an N vacancy near the interface of Si3N4 on polar Al0.25Ga0.75N surfaces (5.3 Å inside the a-Si3N4 layer, measured from interface 2 with the N-face (000-1) of Al0.25Ga0.75N, site bonded to 3 Si atoms) was studied in TASK (remark: one site in one model; includes a wider rearrangement of the stack; not converged with the cell's size; the same calculation in HSE06 missed its lab check), where its E(+3/+1) − E_V, with E_V of Al0.25Ga0.75N equals 1.64 eV. near-interfacial oxygen vacancy in the Al2O3/Al0.25Ga0.75N(0001) system (4.7 Å inside the a-Al2O3 layer, measured from interface 2 with the N-face (000-1) of Al0.25Ga0.75N, site bonded to 3 Al atoms) was studied in TASK (remark: one site in one model; a lower structure may be missing; the same calculation in HSE06 missed its lab check), where its E(+2/+1) − E_V, with E_V of Al0.25Ga0.75N equals 2.37 eV. Within r²SCAN, an N dangling bond (backed by three Ga) with added H near the interface of SiO2 on the polar faces of Al0.25Ga0.75N (1.1 Å from the SiO2/N-face Al0.25Ga0.75N(000-1) interface (interface 2), on the Al0.25Ga0.75N side) (remark: one site in one model; one charge is only metastable; a lower structure may be missing; the same calculation in HSE06 missed its lab check) is found to have an E(+1/0) − E_V, with E_V of Al0.25Ga0.75N of -0.10 eV.